Computed values

Pt (single atom) / free-standing 1L h-BN with divacancy, where it lands | r2SCAN+rVV10 (remark: this method missed its lab check) | perpendicular distance from the mid-plane of the sheet 0.76 Å
C₂H₄ on clean amorphous InGaZnO₄, coverage 0.86 per nm², intact | r2SCAN+rVV10 (remark: one small patch, and a learned potential made the glass; a bond of the surface opens) | Bader charge on the adsorbate (net, positive for electron loss) 0.23 e | E_vac(after adsorption) − E_vac(before adsorption) -0.21 eV
(110) surface of germanium with every outermost atom terminated by a single hydrogen atom, etch step (*Ge)(*GeH)2GeH + HF(g) + H2O(g) → (*Ge)(*GeH)GeHF + *GeH2 + H2O(g) (HF breaking the Ge-Ge chain bond, with H2O as the proton's relay), 1.36 nm² cell | HSE06-D3(BJ)//r2SCAN+rVV10 (remark: its k-points omit Γ, so the gap may be too wide) | calculated electronic band gap of the thin slab prior to the step, with surface states included 2.47 eV | pre-reaction highest occupied energy level of the slab with respect to vacuum -5.13 eV | slab LUMO energy vs. vacuum before the reaction step -2.66 eV | calculated Eg of the thin slab at the TS, surface states included 2.12 eV | calculated E_LUMO − E_HOMO of the reacted thin slab (surface states counted, any gas product removed) 2.44 eV | position of the slab's highest occupied electronic level after the step and loss of any gaseous product (vacuum level set to zero) -5.30 eV
β-Ga2O3 (space group C2/m), interstitial W | HSE06 (remark: a lower state may be missing; this method missed its lab check on levels) | PL band width W(300 K) for hole capture by the +4 state 0.69 eV
the reaction SiH2Cl* → SiH2* + Cl* on Ni(111) | harmonic transition-state theory on RPBE//rev-vdW-DF2 | log10 of the forward rate constant in s⁻¹ at 200 °C 7.1 | log10 of the forward rate constant in s⁻¹ at 300 °C 8.0 | log10 of the forward rate constant in s⁻¹ at 400 °C 8.6 | log10 of the reverse rate constant in s⁻¹ at 300 °C, per site at unit coverages 8.6
isolated neutral Zr–Sb atom pair, lowest electronic state found, classical scattering by the repulsive part of the potential, by centre-of-mass energy | scalar-relativistic CCSD(T) (remark: not checked against measurements; less sure, as one determinant describes the pair poorly) | MTCS at 100 eV 5.52 Å² | MTCS at 300 eV 3.42 Å² | MTCS at 1000 eV 1.88 Å² | MTCS at 3000 eV 1.01 Å²
gas-phase dissociative electron attachment e⁻ + HNMe2 → NMe2⁻ + H, parent molecule: dimethylamine | PBE0-D3(BJ)//ωB97X-D3(BJ) (remark: not checked against measurements) | thermochemical threshold at 0 K 3.38 eV
α-Al₂O₃, gold substituting for aluminum (Au_Al), charge +2, no free-carrier scattering, 1e20 defects/cm³, averaged over directions | r2SCAN + T-matrix and Boltzmann transport (remark: this method missed its lab check on dopants that give free carriers; the defect's scattering is probably a little low; may not be converged in the phonon mesh) | lattice thermal conductivity κL at 200 K 37.0 W/(m·K) | lattice thermal conductivity κL at 400 K 19.3 W/(m·K) | lattice thermal conductivity κL at 600 K 13.7 W/(m·K)
splitting of Si(OH)₃-OSi(OH)₃ (model cluster for SiO₂) at its Si–O bond by the HF₂⁻ anion together with the NH₄⁺ cation in aqueous medium, 3 further explicit waters, etchant at 1 mol/L, its parts already together, associative path | ωB97M-V/C-PCM//B3LYP-D4 (remark: this method missed its lab check) | ΔG of the reactant complex vs. separated reactants (25 °C) -3.6 kJ mol⁻¹ | first transition-state free energy referenced to the reactants at infinite separation (silicon–fluorine bond formation, 25 °C) 29.7 kJ mol⁻¹ | ΔG for forming the first intermediate, an adduct, from the separate reactants at 25 °C 25.9 kJ mol⁻¹ | relative Gibbs energy of the adduct INT2 (25 °C, separated reactants as zero) 32.3 kJ mol⁻¹ | Gibbs free energy of TS3 (Si-O bond cleavage) relative to the separated reactants at 25 °C 36.1 kJ mol⁻¹ | free energy of the product complex with respect to the isolated reactants at 25 °C 1.7 kJ mol⁻¹
atomic S adsorbed on bare anatase TiO2(101), coverage 0.86 per nm² | RPBE-D3//r2SCAN+rVV10 (remark: not checked against measurements) | E_ads (negative for stable adsorption) -1.67 eV
AlN(10-10), with one NH2 on each top Al and one H on each top N, band of the C-H stretch of CH3 bonded to N (the highest in wavenumber of 3 such; one mode per cell) at the reacting site after the step N-H* + Hf(NEtMe)4 → N-Hf(NEtMe)3* + HNEtMe, 0.9 nm² cell | PBEsol (remark: the product may have lower forms) | avg. bond length (stretching bonds) 1.100 Å
isolated neutral Ca–Se atom pair, lowest electronic state found | scalar-relativistic r2SCAN | ΔE from the lowest to the next-lowest electronic configuration found at R = 0.45 Å 0.04 eV | ΔE from the lowest to the next-lowest electronic configuration found at R = 0.5 Å 0.03 eV | ΔE from the lowest to the next-lowest electronic configuration found at R = 0.6 Å 0.03 eV | ΔE from the lowest to the next-lowest electronic configuration found at R = 0.7 Å 0.30 eV | ΔE from the lowest to the next-lowest electronic configuration found at R = 0.8 Å 0.87 eV | ΔE from the lowest to the next-lowest electronic configuration found at R = 0.9 Å 0.73 eV
CH₃CH₂CHC* on Ru(101̄5) | r2SCAN+rVV10//rev-vdW-DF2 (remark: the same calculation in rev-vdW-DF2 missed its lab check) | formation energy w.r.t. CH₄(g) + H₂(g) 2.39 eV
O vacancy with added NH near the interface of amorphous Al₂O₃ on amorphous InGaZnO₄, 2.0 Å into the amorphous Al2O3 from interface 1 | HSE06 (remark: one site in one model; a lower structure may be missing; not checked against measurements) | binding energy of NH relative to the free radical (Fermi energy at the a-InGaZnO₄ conduction-band minimum, positive if favourable) 4.65 eV
monoclinic HfO₂ (space group P2₁/c, No. 14), manganese at an interstitial site (Mnᵢ), in the lowest form on its migration path | r2SCAN (remark: a rival form or path lies close; not checked against measurements) | relaxation volume (charge state +3, electron reservoir at the VBM) 8.3 Å3 | relaxation volume in charge state +3 with the Fermi level at the conduction band minimum 10.9 Å3
one H atom adsorbed on clean p(2×2)-reconstructed Si(100) with asymmetric dimers | transition-state theory on rev-vdW-DF2 with r2SCAN+rVV10's prefactor (remark: the same calculation in r2SCAN+rVV10 missed its lab check on barriers; the search for paths was incomplete; the prefactor is assumed, and may be tenfold off) | single-path hopping rate in the second most favourable direction at 25 °C 1.9e-16 s⁻¹ | single-path hopping rate in the second most favourable direction at 100 °C 1.2e-10 s⁻¹ | single-path hopping rate in the second most favourable direction at 250 °C 0.00051 s⁻¹ | single-path hopping rate in the second most favourable direction at 400 °C 2.5 s⁻¹
nitrogen incorporated in place of oxygen in an amorphous oxide of In, Ga and Zn in the atomic ratio 4:2:3, at an O site originally bonded to Ga at 1.80 Å, Zn at 1.89 Å, In at 2.14 Å, Fermi level at the conduction band minimum, against ½N2 and ½O2 | HISS (remark: a learned potential made the glass; not checked against measurements, and a related check on crystals missed; one site in one model) | defect formation energy, q = +1 6.46 eV | defect formation energy, q = -1 3.75 eV
amorphous oxide with a metal composition of In:Ga:Zn = 1:1:4, O atom (bonded to 1 Ga and 3 Zn; 3.85 Å from the defect) at an O vacancy (charge 0; the missing O was bonded to 1 In, 1 Ga and 1 Zn; nearest metals In at 1.9 Å, Zn at 2.0 Å, Ga at 2.0 Å, Zn at 3.2 Å and Zn at 3.3 Å) | r2SCAN (remark: not checked against measurements; a learned potential made the glass; it may ionize in a larger cell; with the core hole its sign may differ) | initial-state O 1s binding energy relative to the average for oxygen in the defect-free film 0.13 eV | ΔEB(O 1s, initial state) with respect to the same site in the defect-free cell 0.35 eV
monoclinic (P21/c) Hf0.5Zr0.5O2 with P on 12.5% of the cation sites and compensating vacancies on 3.12% of the cation sites, stress-free, one quasi-random Zr14Hf13P4O64 cell | r2SCAN+rVV10 (remark: not checked against measurements) | minimum pseudocubic lattice parameter 5.081 Å | median of the three pseudocubic lattice parameters 5.111 Å | longest cell edge in the pseudocubic setting 5.326 Å
alpha-quartz SiO₂, gallium–sulfur complex (Ga_Si–S_O), charge -1, atom: Ga with 3 O at 1.80 to 1.82 Å and 1 S at 2.20 Å, part of the defect | PBEsol ΔSCF on r2SCAN geometries (remark: such values missed their lab check, which had only other elements) | Ga 2p XPS chemical shift vs. Ga on the Si site (q = -1) 0.00 eV
aqueous reaction of [Cu(H₂O)₄]⁺ with C₃H₁₀N₂ to form [Cu(C₃H₁₀N₂)(H₂O)]⁺ and 3 H₂O, ligand, in any protonation state: 1,3-diaminopropane | DLPNO-CCSD(T)/CBS//B3LYP-D4 plus ωB97M-V/SMD solvation with no outer waters (remark: the same calculation in ωB97M-V/SMD missed its lab check; the method's mean absolute error on like measurements is 9.5 log units) | log stability constant (log₁₀ K) at 25 °C 14.8
gas-phase protolysis Ru(EtCp)2 + HI → Ru(EtCp)I + EtCpH, EtCpH: 1-ethylcyclopentadiene | ωB97M-V//ωB97X-D3(BJ) (remark: this method missed its lab check on activation energies; the saddle lies below the separated products) | ΔH‡ (298 K, singlet path, vs. separated reactants) 107.4 kJ mol⁻¹
the gas-phase reaction Mo((CH3)3CN)2(N(CH3)2)2 → MoH((CH3)3CN)2(N(CH3)2) + CH3NCH2 | r2SCAN+rVV10//PBE0-D3(BJ) (remark: not checked against measurements) | enthalpy of reaction at 298 K 160.8 kJ mol⁻¹
elementary step Mo(NH₂)I* → Mo(NH)I* + H* on β-Mo₂N(001) (Mo/N termination) | r2SCAN+rVV10//rev-vdW-DF2 (remark: the same calculation in rev-vdW-DF2 missed its lab check; the program warned about an electronic state) | Ea from the adsorbed reactant 1.29 eV
LuCu₂ (space group Imma, No. 74), r2SCAN structure, axes a < b < c | r2SCAN with spin–orbit coupling | specific Sharvin conductance, (001) plane 0.519 ×10¹⁵ S/m² | specific Sharvin conductance, (100) plane 0.763 ×10¹⁵ S/m² | specific Sharvin conductance, (010) plane 0.523 ×10¹⁵ S/m² | specific Sharvin conductance, (110) plane 0.749 ×10¹⁵ S/m² | specific Sharvin conductance, (101) plane 0.710 ×10¹⁵ S/m² | specific Sharvin conductance, (011) plane 0.525 ×10¹⁵ S/m²
Σ19 (331)[1-10] symmetric tilt grain boundary in CsCl-type NiAl | r2SCAN (remark: not checked against measurements; a lower structure may exist) | GBE 1.379 J m-2 | excess volume per unit area 0.32 Å
NiSi₂ (space group Fm3̄m, No. 225), off-center H on the Ni site | RPBE + defect scattering theory (remark: not checked against measurements; the real crystal may never be dilute in its defects) | Δρ0/c in the dilute limit 15.7 μΩ cm per at.%
La₃Tl₅ (space group Cmcm, No. 63), r2SCAN structure, axes b < a < c | r2SCAN + Boltzmann transport with a constant mean free path (remark: this method missed its lab check; the bands' parts of the mean Hall coefficient nearly cancel, so unequal scattering could change even its sign) | normal Hall coefficient at 295 K (low field along a, negative for n-type conduction) -6.21 ×10⁻¹⁰ m³/C | 295 K ordinary Hall coeff. (low field, B along b, − for electrons, + for holes) -2.87 ×10⁻¹⁰ m³/C | ordinary weak-field Hall coefficient at 295 K with the field along the c axis (negative for electron-like carriers) -0.406 ×10⁻¹⁰ m³/C | direction-averaged ordinary low-field Hall coefficient RH at 295 K (negative for electrons) -3.16 ×10⁻¹⁰ m³/C
rs-Al₀.₈₃Sc₀.₁₇N with 2.08 cation% In, stress-free, one quasi-random Al39Sc8InN48 cell | PBEsol (remark: the same calculation in r2SCAN+rVV10 missed its lab check) | relative energy with respect to the wurtzite phase 142.0 meV per formula unit
amorphous In-Ga oxide (In:Ga = 3:1), Ga atom (bonded to 5 O; 2.39 Å from the defect) at interstitial H (charge +1; as a hydroxyl; nearest metals Ga at 2.4 Å, In at 2.5 Å, Ga at 2.5 Å, In at 2.6 Å and In at 3.3 Å) | HSE06 on r2SCAN geometries (remark: such values missed their lab check; a learned potential made the glass) | ⁷¹Ga NMR quadrupolar coupling parameter C_Q 15.9 MHz
reaction cyclo[C(CH2)CCCHCH]* → CH2C(C)CHCHC* on Sc/Si-terminated ScSi(010) (axes c < a < b) | RPBE//rev-vdW-DF2 (remark: not checked against measurements) | reaction energy for separately adsorbed reactants and products 0.55 eV
bare Cu(111), reaction [C4H9S]* + HfI4 → I* + [C4H9S]HfI3 at a full inhibitor layer of butanethiol (bound by BuSH → C4H9S* + ½ H2; 6.1 per nm²), 1.48 nm² cell, gas at 10 Pa | transition-state theory on rev-vdW-DF2//r2SCAN+rVV10 (remark: not checked against measurements; a higher saddle may lie on the way; a surface atom is drawn up, over an unknown barrier; an inhibitor lifts off the surface, over an unknown barrier; from a constrained structure, not a true saddle; includes a rearrangement of the surface; the top may be a constrained point on the way into the layer; with estimated vibrations) | log10 of the net rate per site in s⁻¹ at 150 °C, ignoring competing reactions -23.8 | log10 of the net rate per site in s⁻¹ at 250 °C, ignoring competing reactions -19.5 | log10 of the net rate per site in s⁻¹ at 350 °C, ignoring competing reactions -16.6